Calculated properties

Task: estimate the PBEsol result for Si: silicon with 1 F, 3 Si and 1 H added, in charge state +2, structure b0f076.
Answer: energy change from the start 0.42 eV